Simulation summary

titanium monosilicide (TiSi) (space group Pm3̄m) by HSE12s -> theoretical band gap 0.00 eV; vs expt.: TiSi (Pnma): band gap 0 eV (metallic, no gap)
Hf₂TiW₃C₂ (space group P3m1) by PET-OMat-S (machine-learned potential) (remark: without LO-TO splitting) -> highest optical phonon frequency at Γ 633 1/cm